Formula & Symmetry & System & Method & Result \\
\hline
Zr9Pt11 (321) & I4/m & Zr2Pt2 termination above Zr2Pt2 and Zr and, on the other side, Pt termination above Pt and Pt & r²SCAN & γ_avg 1.60 J/m2; mean direction-averaged surface stress (tensile positive) 1.0 N/m \\
Ti2ZnN & P63/mmc & (10-10) surface, ending in Ti2Zn over Ti2Zn and, on the other side, ending in 2 N over Ti2Zn & r²SCAN & γ_avg 2.31 J/m2; mean direction-averaged surface stress (tensile positive) -0.4 N/m \\
LaNi3Al9 & R32 & (01-12) surface, ending in Al over Al and 2 Ni and, on the other side, ending in LaAl over Al, Al and Ni2Al & r²SCAN & γ_avg 1.64 J/m2; mean direction-averaged surface stress (tensile positive) 1.4 N/m \\
Mn3RhN antiperovskite (100) & - & Mn2N termination above MnRh and, on the other side, MnRh termination above Mn2N & r²SCAN & γ_avg 1.59 J/m2; mean direction-averaged surface stress (tensile positive) 2.5 N/m \\
4H hexagonal perovskite BaRhO3 (10-11) & - & O (out of BaO3) termination above Ba and, on the other side, BaO2 (out of BaO3) termination above Ba & r²SCAN & γ_avg 1.02 J/m2; mean direction-averaged surface stress (tensile positive) 0.5 N/m \\
Ti2Ni2GaSb (101) & I-42d & TiSb termination above Ni and TiGa and, on the other side, Ni termination above TiSb, Ni and TiGa & r²SCAN & γ_avg 2.01 J/m2; ESS − EV (filled surface states) 0.30 eV; mean direction-averaged surface stress (tensile positive) 1.8 N/m \\
MnFe2Ge2 (100) & Pmma & FeGe2 termination above MnFe and, on the other side, MnFe termination above FeGe2 & r²SCAN & γ_avg 1.59 J/m2; mean direction-averaged surface stress (tensile positive) 0.6 N/m \\